Computed values

formula & space group & system & functional & remark & result \\
\hline
YPdAuAg & I-4m2 & (100) surface, 4.2 Å film & PBEsol & doubtful & average DOS within approximately ±0.2 eV of the Fermi level 0.472 states/eV per atom \\
orthorhombic HfAs & Cmcm & (001) slab, 17.5 Å thick layer & r2SCAN+SOC & - & average DOS within approximately ±0.2 eV of the Fermi level 0.333 states/eV per atom \\
PdAg3 & Pmmn & (100) surface, 9.3 Å film & PBEsol & - & average DOS within approximately ±0.2 eV of the Fermi level 0.322 states/eV per atom \\
cubic SnPtGe & F$\bar{4}$3m & (110) slab, 4.4 Å thick layer & HSE06 & - & average DOS within approximately ±0.2 eV of the Fermi level 0.323 states/eV per atom \\
MgIn2As2 & - & (10-10) film, about 10 Å thick (on the ordered crystal's own axes), with Al for the outermost In & HSE06 & doubtful & average DOS within approximately ±0.2 eV of the Fermi level 0.492 states/eV per atom \\
orthorhombic PdNi$_3$B$_2$ & Fmm2 & (110) slab, 7.5 Å thick layer & vdW-DF & doubtful: the cells may differ in a second way, such as a distortion that only some of them made, so their differences needn't come from the stated change & average DOS within approximately ±0.2 eV of the Fermi level 0.605 states/eV per atom \\
hexagonal Sr$_2$NiCu & P6$_3$/mmc & - & HSE06 & - & average DOS within approximately ±0.2 eV of the Fermi level 0.601 states/eV per atom \\
tetragonal Zr$_4$N$_3$ & I4/mmm & (100) slab, 9.1 Å thick layer & r2SCAN+D3(BJ) & - & average DOS within approximately ±0.2 eV of the Fermi level 0.534 states/eV per atom \\
orthorhombic CoNi$_5$Zn$_6$ & Cmmm & (010) slab, 17.4 Å thick layer & PBEsol & - & average DOS within approximately ±0.2 eV of the Fermi level 0.511 states/eV per atom \\
tetragonal HfAg$_4$Zn$_5$ & P4/mmm & (110) slab, 6.5 Å thick layer & r2SCAN+D3(BJ)-ATM & - & average DOS within approximately ±0.2 eV of the Fermi level 0.432 states/eV per atom \\
tetragonal TaMo & P4mm & (110) slab, 6.8 Å thick layer & r2SCAN & - & average DOS within approximately ±0.2 eV of the Fermi level 1.087 states/eV per atom \\
tetragonal UIrSi$_3$ & I4mm & (100) slab, 8.2 Å thick layer & PBEsol & - & average DOS within approximately ±0.2 eV of the Fermi level 1.502 states/eV per atom; electron spin polarization in an energy window around E$_F$ 75.47 %; largest local magnetic moment (spin contribution) 2.060 Bohr magnetons \\